Calculated properties

HSE06 run on Ti4ZrSiN2 (P-6m2) finished: computed band gap Eg = 0.00 eV